Simulation summary

With RPBE ΔSCF on r²SCAN+rVV10 geometries, we obtain for a surface Mo atom (bonded to 10 Mo, and to 2 C and Co of the adsorbate; 0.1 Å below the adsorbate-free surface's top heavy atom; one of 2 alike) beside the adsorbed product of the step CCTBA → CO* + C11H10Co2O5* (CCTBA dissociates at its Co-C bond) on bare Mo(110) (coverage 0.89 per nm²) (remark: its lab check passed, but had no case like this; the product may have lower forms) a Mo 3d5/2 binding energy (referenced to the Fermi level, calibrated to one measured line) of 227.67 eV and a Mo 3d5/2 relative binding energy (substrate line set to zero) of -0.23 eV. Calculations on the reaction Co(cyclo[C(CHCH3)CHCHCHCH])* → Co* + cyclo[C(CHCH3)CHCHCHCH]* on Co/Si-terminated CoSi2(110) with RPBE//rev-vdW-DF2 (remark: this method puts whole depositions too far uphill; the surface itself rearranges) yield a reaction energy E_rxn, non-interacting separate adsorbates of -0.42 eV. With optB88-vdW//rev-vdW-DF2, we obtain for the reaction Co(tmeda)Cl2* → Co(CH3N(CH3)CH2CHN(CH3)CH3)Cl2* + H* on Co(0001) (tmeda: tetramethylethylenediamine) (remark: this method puts whole depositions too far uphill; a bond is so stretched that an adsorbate may be little more than its pieces) a reaction energy E_rxn, non-interacting separate adsorbates of 0.92 eV. Calculations on the reaction Mg(OH)* + Cl* + H2O(g) → Mg(OH)2* + HCl(g) at a top Mg atom (originally bonded to 5 Cl) on (101̄4) MgCl₂ surface (surface area of 1.56 nm² per cell) with HSE06-D3(BJ)//r²SCAN+rVV10 (remark: not checked against measurements) yield a reaction energy of the ligand's uptake of 0.28 eV. With r²SCAN on HSE06 geometries, we obtain for silicon-site boron complexed with silicon-site phosphorus in sinoite (Si₂N₂O) (charge +1, spin 1/2, about C1 symmetry, nucleus: Si with 1 O at 1.61 Å and 3 N at 1.70 to 1.82 Å, 1.82 Å from the atom with the most spin) (remark: not fully relaxed) an integrated spin magnetization in the atom's Voronoi volume of -0.008 electrons. Calculations on the etch step (*O)3Si(CH3) + HF(g) + H2O(g) → (*O)3SiF + CH4(g) + H2O(g) (HF replacing CH3, with H2O as the proton's relay) on α-cristobalite SiO₂(101) with 4.9 Si-CH₃ per 100 Å² (simulation cell of 1.63 nm²) with HSE06-D3(BJ)//r²SCAN+rVV10 with a ωB97M-V cluster correction (remark: r2SCAN+rVV10 missed its lab check on barriers) yield a ΔE‡ relative to the adsorbed reactants of 2.17 eV, a transition-state energy relative to the separated reactants of 1.36 eV and a ΔE‡_rev (adsorbed products → TS) of 3.33 eV. Calculations on MoF5 adsorbed on Si-terminated Mo3Si(110) precovered with 17.7 Si per nm² (1.35 nm² cell) with r²SCAN+rVV10//rev-vdW-DF2 (remark: the same calculation in rev-vdW-DF2 missed its lab check on clean surfaces; the surface itself rearranges; an adsorbed state may be short-lived; the search may have missed a lower arrangement of the layer) yield an adsorption energy relative to that on the clean surface (positive = destabilized) of 0.68 eV. Calculations on P on C's site next to Ti on Si's site in 4H-SiC (P63mc) (4H polytype, charge 0, spin 1/2, on the quasi-cubic site of C and the quasi-cubic site of Si, about Cs symmetry, nucleus: Ti with 4 C at 1.97 to 2.40 Å, 1 P at 2.36 Å and 1 Si at 2.63 Å, part of the defect and with the most spin) with r²SCAN on HSE06 geometries (remark: transition-metal guests' couplings missed their lab check; not fully relaxed; the orbital term is left out, and may be large; in a test radical the isotropic part was over 25% off the all-electron value) yield a dipolar hyperfine constant T for ⁴⁷Ti (A∥ = a_iso + 2T) of 9.40 MHz. Calculations on isolated Zr atom on a suspended pristine InSe monolayer (at the preferred binding site) with r²SCAN+rVV10 (remark: a lower state that displaces an atom of the sheet isn't counted) yield an atom–sheet distance, measured from the sheet's mid-plane of 0.63 angstrom, a QTAIM charge of Zr of 1.52 e, a Hirshfeld spin population of Zr, N↑ − N↓ of 0.00 μB, a M_tot of 0.0 μB, a r_min(Zr–Se) of 2.83 angstrom and a r_min(Zr–In) of 2.83 angstrom. Calculations on Ti-alloyed polar Pca2₁ Hf₀.₇₅Zr₀.₂₅O₂ with Ti on 6.25% of cation sites (stress-free, Hf₂₃Zr₇Ti₂O₆₄ SQS supercell, one configuration) with hybrid DFT (HSE06) (remark: not checked against measurements) yield a cell length a of 5.253 angstrom, a b-axis lattice parameter of 5.020 angstrom and a c-axis length of 5.054 angstrom. Calculations on a surface Ta atom (bonded to H and 3 N, and to C of the adsorbate; level with the adsorbate-free surface's top heavy atom) beside reacted SiMe3(NMe2) (split into C4H12NSi (on Ta), CH2 (on Ta) and H (on Ta)) on bare θ-TaN(0001), ending in Ta (coverage 1.12 per nm²) with RPBE ΔSCF on r²SCAN+rVV10 geometries (remark: its lab check passed, but had no case like this; the surface is metastable, as it has a lower form; other products may be lower) yield a Ta 4f7/2 relative binding energy (substrate line set to zero) of -0.61 eV. Calculations on the etch step (*Si)(*SiH)2SiI + I2(g) → (*Si)(*SiH)SiI2 + *SiHI (I2 breaking the Si-Si chain bond) on Si(110), with one H on each top Si atom (1.25 nm² cell) with transition-state theory on HSE06-D3(BJ)//r²SCAN+rVV10 (remark: r2SCAN+rVV10 missed its lab check on barriers; a lower path may exist) yield a log10 reaction rate (s⁻¹ per free site, from gas, 1 Torr, 25 °C) of -28.9, a log10 reaction rate (s⁻¹ per free site, from gas, 1 Torr, 250 °C) of -16.0, a log10 reaction rate (s⁻¹ per free site, from gas, 1 Torr, 600 °C) of -9.0, a base-10 logarithm of the first-order rate constant in s⁻¹ for reaction of the adsorbed reactant at 25 °C of -26.7, a base-10 logarithm of the first-order rate constant in s⁻¹ for reaction of the adsorbed reactant at 250 °C of -10.2 and a base-10 logarithm of the first-order rate constant in s⁻¹ for reaction of the adsorbed reactant at 600 °C of -1.4. Calculations on titanium-site magnesium complexed with an oxygen monovacancy in rutile TiO₂ (P4₂/mnm) (charge +1, spin 1/2, about C1 symmetry, nucleus: Ti with 5 O at 1.75 to 1.99 Å, 1.99 Å from the atom with the most spin) with r²SCAN on HSE06 geometries (remark: this charge is never the stable one) yield a nuclear quadrupole coupling constant C_Q of ⁴⁷Ti of 55.2 MHz and an integrated spin magnetization in the atom's Voronoi volume of -0.033 electrons. With r²SCAN+rVV10, we obtain for one Kr atom in TiSi₂O₆ with an amorphous structure (static, min.-energy site, 1 cell, d(center–nearest atom) = 2.73 Å in pristine glass, min. contact d(Kr···O) = 2.98 Å) (remark: a learned potential made the glass; bonds of the glass change; counted from a lower form of the glass) an ω_harm of the guest (highest mode, fixed host) of 130 1/cm, a rigid-host harmonic frequency ω of guest mode 2 (in descending order of frequency) of 80 1/cm and a 3rd highest guest harmonic frequency in the frozen-host approximation of 40 1/cm. With RPBE//r²SCAN+rVV10, we obtain for the reaction MgCl* + F* + SiCl4(g) → MgCl2* + SiFCl3(g) at a top Mg atom (originally bonded to 3 O and 3 F) on fluorinated MgO(111), with 13.1 F per nm² (1.22 nm² cell) (remark: not checked against measurements; a state may be metastable) a reaction energy of the ligand's uptake of 0.60 eV. With DFT (r2SCAN), we obtain for an O atom (bonded to 3 In and 1 Zn; 3.31 Å from the defect) at an O vacancy holding one H (charge -1; as H on metal; the missing O was bonded to 1 Ga and 3 Zn; nearest metals Zn at 1.7 Å, Ga at 2.1 Å, Zn at 2.5 Å, Zn at 2.8 Å and In at 2.8 Å) in amorphous In-Ga-Zn-O (In:Ga:Zn = 2:1:2) (remark: such values missed their lab check; a learned potential made the glass; it may ionize in a larger cell; metals trap two of the electrons, and in HSE06 such forms are almost never as stable as charge +1) a ¹⁷O quadrupolar coupling constant C_Q of -2.61 MHz and an EFG tensor asymmetry of 0.64. With DFT (r2SCAN), we obtain for an O atom (bonded to 2 In and 2 Ga; 2.47 Å from the defect) at interstitial H (charge -1; as H on metal; nearest metals In at 1.8 Å, In at 1.9 Å, Ga at 2.9 Å, Ga at 3.0 Å and Ga at 3.1 Å) in amorphous In-Ga-Zn-O (In:Ga:Zn = 3:2:1) (remark: such values missed their lab check; a learned potential made the glass; usually not the lowest form at this charge; includes a lasting rearrangement of the glass) a ¹⁷O quadrupolar coupling constant C_Q of -2.96 MHz and an EFG tensor asymmetry of 0.86. Calculations on the band of the symmetric stretch of H bonded to B and Si (mixed with the antisymmetric stretch of H bonded to B and Si; one mode per cell) at the reacting site after the step B2H6(g) → BH3* + BH3(g) (at the two atoms of one dimer (bare Si and bare Si)) on otherwise H-covered Si0.25Ge0.75(001)-2×1 (2.5 nm² cell) with r²SCAN+rVV10 (remark: the product may have lower forms) yield a proportion of the band due to the named motion of 64 %. Calculations on oxygen-site sulfur complexed with hafnium-site tungsten in baddeleyite-type HfO₂ (charge 0, spin 1, on the O site with 3 Hf at a mean 2.08 Å, about C1 symmetry, nucleus: Hf with 7 O at 2.04 to 2.23 Å, 3.49 Å from the atom with the most spin) with r²SCAN on HSE06 geometries yield an integrated spin magnetization in the atom's Voronoi volume of 0.004 electrons. Calculations on In_Hf defect near the interface between amorphous HfO₂ and the amorphous InGaZnO₄ beneath it (d = 2.1 Å from interface 1 into a-HfO₂, local coordination 7 × O) with hybrid DFT (HSE06) (remark: one site in one model; a metastable level; this method missed its lab check) yield a vertical charge transition level above the VBM of amorphous InGaZnO₄ (charge 0 → -1) of 2.84 eV, an E_relax after vertical transition (0 → -1) of 1.53 eV, a vertical charge transition level above the VBM of amorphous InGaZnO₄ (charge -1 → 0) of 0.36 eV, an E_relax after vertical transition (-1 → 0) of 0.96 eV and a total mass-weighted displacement, 0/-1 of 6.3 amu^½ Å. Calculations on a regular Ge-O bond adjacent to the HfO₂/Ge(001) interface (0.0 Å into the Ge from interface 1, the upper (001) face of Ge against HfO2, total charge 0, reaction: Ge-O + H2 → Ge-H + H-O) with DFT (r2SCAN) (remark: one path at one site in one model; the bonds that change differ from those named; an end point may not be fully relaxed; not checked against measurements) yield a relative energy of the initial state (zero: separated neutral site and H₂ gas molecule) of 0.15 eV, a transition-state energy relative to the isolated neutral site and gas-phase H₂ of 1.91 eV and a final-state energy on the reaction path, measured from the unreacted neutral site and isolated H₂ of 0.32 eV. With HSE06 on r²SCAN geometries, we obtain for an O atom (bonded to 1 Ga and 2 Zn at 1.81 to 1.95 Å) in amorphous oxide of Ga and Zn in the atomic ratio 5:1 (pristine, quenched model 4) (remark: such values missed their lab check; a learned potential made the glass) a ¹⁷O quadrupolar coupling constant C_Q of 5.37 MHz. Calculations on Ca-substituted Pbca Hf₀.₅Zr₀.₅O₂ (antipolar orthorhombic), Ca/(all cations) = 6.25%, compensating O vacancy site fraction = 3.12% (in-plane lattice fixed to the polar phase's (001) plane at 0% biaxial strain, most stable orientation of this phase, one Hf₁₅Zr₁₅Ca₂O₆₂ special quasirandom structure) with r²SCAN+rVV10 (remark: not checked against measurements) yield a theoretical bandgap (counting any defect levels) of 4.13 eV. Calculations on the reaction S (adatom) + Si (top layer) → S (top layer) + Si (adatom) (an adatom's exchange into the top layer) on clean Si(001)-2×1, strained by +3.0% in its plane (2.51 nm² cell) with transition-state theory on r²SCAN+rVV10 (remark: not checked against measurements; a bare dimer is flat rather than buckled in some state; a lower path may exist; a structure isn't fully relaxed; on this stretched face a flat dimer may be lower) yield a log k (base 10, s⁻¹) relative to an intermediate as the starting state, T = 400 °C of -4.1, a log k (base 10, s⁻¹) relative to an intermediate as the starting state, T = 600 °C of -0.1, a log k (base 10, s⁻¹) relative to an intermediate as the starting state, T = 800 °C of 2.4 and a log k (base 10, s⁻¹) relative to an intermediate as the starting state, T = 1000 °C of 4.1. With r²SCAN+rVV10, we obtain for the reaction Si-C + HCl → Si-Cl + H-C of one molecule with one Si-C bond in amorphous SiOCN (hydrogen content 11 at.%, cell composition Si₄₀O₄₀N₁₈C₁₀H₁₄) (for the bond with the lowest-energy transition state found) (remark: barely checked against measurements; the glass is a bond-switching model; probably about 0.2 eV too low, to judge by coupled cluster on molecules; a higher saddle may lie on the way) an activation energy relative to the molecule's lowest-energy state next to the bond of 0.54 eV. Calculations on Re interstitial in a-Ru₇₀Ta₃₀ (initially placed in the largest voids and relaxed, averaged over sites) with PBEsol on r²SCAN geometries (remark: not checked against measurements; a learned potential made the glass) yield a solution energy relative to bulk Re of 0.23 eV and an E_sol at the TS of the minimum-barrier hop (vs. bulk Re) of 1.89 eV. With r²SCAN+rVV10, we obtain for a single Pd adatom at a B step (with a triangular microfacet) of Zn(0001) (remark: this method missed its lab check on metal adatoms; the adatom is metastable, as it's lower once it enters or rearranges the surface) an adsorption energy at the base of the step, with respect to an isolated atom (negative means binding) of -4.546 eV. Calculations on Ir substituting for one Al atom at a depth of 5.3 Å in Al-terminated Al₃Ta(110) with r²SCAN+rVV10 on rescaled rev-vdW-DF2 geometries (remark: the same calculation in rev-vdW-DF2 missed its lab check on pure metals) yield an E_f(Ir_Al) with respect to solid Ir and Al of -0.07 eV. Calculations on the reaction RuCp2* → Ru(cyclo[CCHCHCHCH])(Cp)* + H* on Ru(10-15) precovered with 8.9 NH per nm² (1.69 nm² cell) with rev-vdW-DF2 (remark: this method missed its lab check on clean surfaces' barriers; the clean surface was searched harder than the layer; it binds differently on the clean surface) yield an E_TS(covered) − E_TS(clean), both relative to the gas phase of 3.16 eV. Calculations on the gas-phase ligand exchange Ti(CH3)Cl3 + SiH(CH3)3 → TiH(CH3)Cl2 + SiCl(CH3)3 with ωB97M-V//ωB97X-D3(BJ) yield an Eckart-barrier tunneling enhancement factor at the highest saddle point at 100 °C of 1, an Eckart-barrier tunneling enhancement factor at the highest saddle point at 200 °C of 1, an Eckart-barrier tunneling enhancement factor at the highest saddle point at 300 °C of 1 and an Eckart-barrier tunneling enhancement factor at the highest saddle point at 400 °C of 1. With RPBE + transition-state theory with a kT/h prefactor, we obtain for an O dangling bond (backed by two Al) near the interface of amorphous Al2O3 on monolayer MoS2 (1.6 Å into the amorphous Al2O3 from interface 1, total charge 0, reaction: O-H + H′2 → O-H′ + HH′) (remark: one path at one site in one model; an end point may not be fully relaxed; more than one step, with one saddle converged; not checked against measurements) a log10 k_−1 (k_−1 in s⁻¹, reverse step, ZPE-corrected) at 125 °C of -4.2 and a log10 k_−1 (k_−1 in s⁻¹, reverse step, ZPE-corrected) at 400 °C of 3.0. With ωB97M-V/C-PCM//B3LYP-D4, we obtain for Ge–Si bond cleavage in GeH₂(SiH₃)-SiH₃ (a cluster model of SiGe) by HF in aqueous solution (6 more waters included explicitly, 1 mol dm⁻³ etchant, proceeds directly with no adduct) (remark: this method missed its lab check; ωB97M-V's barriers for Ge and SiGe are far above those from measured etch rates) a Gibbs free energy barrier at 25 °C (largest rise from the reactants or any preceding minimum) of 178.3 kJ/mol and a log10(k_Eyring/s⁻¹) per bond at 25 °C with 1 mol/L etchant of -18.4.